Computed values

r2SCAN+rVV10 gives the band of the N-H stretch of hydrogen-bonded NH bonded to two Si (one mode per cell) at the reacting site after the step N-H* + B2H6 → N-B2H5* + H2 on β-Si₃N₄(0001) surface terminated with 6.0 NH₂ and 6.0 NH per nm² (computational cell 1.5 nm² in area) (remark: such values missed their lab check in r2SCAN+rVV10; the product may have lower forms; rough for a hydrogen-bonded group) an anharmonic frequency (Morse estimate) of 3120 cm^-1.
r2SCAN+rVV10 gives the band of the free O-H stretch of hydrogen-bonded OH2 bonded to Y (one mode per cell) at the reacting site before the step Y-O-H* + HfCl4 → Y-O-HfCl3* + HCl (earlier: YCp3 binds at O-H and loses Cp as CpH, then H2O replaces the grafted group's Cp with OH, releasing CpH (twice)) on α-cristobalite SiO₂(101) surface with 4.9 single silanol groups per nm² (computational cell 1.6 nm² in area) (remark: such values missed their lab check in r2SCAN+rVV10; one OH had gained or lost an atom beforehand, which the equation doesn't show; noisy force constants; rough for a hydrogen-bonded group) an anharmonic frequency (Morse estimate) of 3620 cm^-1.